First-principles data

[r²SCAN+SOC] TiTaMoIr in F-43m, (110) surface, 6.6 Å film: calculated energy band gap = 0.00 eV
[HSE06] In3Al3N2As4 in No. 156, neutral vacancy on the aluminum sublattice (V_Al) (site 1 of 3), 36-atom supercell: density of states within about 0.4 eV of the Fermi energy = 0.207 states/eV per atom
[PBEsol] Hf3Fe2Cu (110) surface in No. 123, 10.9 Å slab: density of states within about 0.2 eV of the Fermi energy = 0.753 states/eV per atom
[BEEF-vdW] In4HgTe3 in P2/c: density of states within about 0.4 eV of the Fermi energy = 0.361 states/eV per atom
[r²SCAN+D3(BJ)] NbTe2 in P63/mmc, sheet, 1 layer: workfunction = 4.71 eV
[PBEsol] MnRhPt6 in No. 139, neutral rhodium-on-platinum antisite defect (Rh_Pt) (site 2 of 2), 32-atom supercell: density of states within about 0.4 eV of the Fermi energy = 1.140 states/eV per atom, total magnetization of the cell = 0.000 Bohr magnetons, maximum spin magnetic moment on a single atom = 3.884 Bohr magnetons
[HSE06] Ni2InO4 in I41/amd, S substituting for O, 1 in 16: spin polarisation of the electronic states near the Fermi level = 100 %, total magnetization of the cell = 12 Bohr magnetons, maximum spin magnetic moment on a single atom = 1.713 Bohr magnetons
[r2SCAN] Cd2ZnTe3 in No. 1: unit-cell parameter a = 6.398 Å, lattice parameter b = 7.856 Å, cell parameter along the c axis = 9.070 Å
[PBEsol] RbReO4 in I41/a: average volume per atom = 18.7 A^3/atom
[LDA] Mg2Al2Se3Te2 in No. 164, freestanding sheet, layer count 1: ionization potential = 5.05 eV
[PBEsol] SrZn2P2 in I4/mmm, (100) surface, 11.7 Å film: electron affinity = 3.58 eV
[HSE06] LiBaGaP2 (001) surface in No. 12, 8.3 Å slab: surface energy per unit area = 0.49 J/m2
[HSE06] LaIr2GeSi in I4mm, (100) surface, 4.1 Å film (remark: doubtful): workfunction = 4.14 eV
[vdW-DF] H4MnPO5F in P-1, neutral H vacancy (site 3 of 4), 24-atom cell, from the pure elements (remark: doubtful: it includes the strain energy of another functional's geometry): E_f = 1.16 eV
[PBEsol] MgZn2HgSTe3 in No. 38: average volume per atom = 28.4 A^3/atom
[GAM] Hf2TiV2S10 in P-3m1, Bi substituting for V, 1 in 6 (remark: doubtful: it includes the strain energy of another functional's geometry): ΔE_sub = 1.14 eV